First-principles data

regular Al-O bonding site near the all-amorphous interface of Al2O3 on SiO2, 0.6 Å into the amorphous Al2O3 from interface 1, total charge 0, reaction: among the atoms of Al-O + HF, a step that breaks Al-O, Al-O, Al-F and O-H and forms Al-F, Al-F, O-H and O-H / hybrid DFT (HSE06) (remark: one path at one site in one model; not checked against measurements) / energy of the initial state relative to the neutral site alone and HF in the gas: -0.98 eV / energy of the final state relative to the neutral site alone and HF in the gas: -0.68 eV
near-interface O vacancy in the nitrided SiO2/4H-SiC system on the polar (0001) and (000-1) faces, 5.6 Å into the amorphous SiO2 from interface 1, the Si face, (0001), of 4H-SiC against nitrided SiO2, total charge 0, reaction: Si-Si + HF → Si-F + H-Si / hybrid DFT (HSE06) (remark: one path at one site in one model; an end point may not be fully relaxed; may include a change elsewhere in the stack; not checked against measurements) / energy of the initial state relative to the neutral site alone and HF in the gas: -0.17 eV / energy of the final state relative to the neutral site alone and HF in the gas: -2.73 eV